{"compound": "a-InGaZnO₄ terminated by OH at an areal density of 6.9 nm⁻²", "system": "band of the O-H stretch of hydrogen-bonded OH bonded to Ga and In (the higher in wavenumber of 2 such; one mode per cell) at the reacting site after the step O-H* + MoO2Cl2 → O-MoO2Cl* + HCl, 1.2 nm² cell", "method": "rev-vdW-DF2", "remark": "one small patch, and a learned potential made the glass; the product may have lower forms", "mean length of the stretching bonds [Å]": 0.994}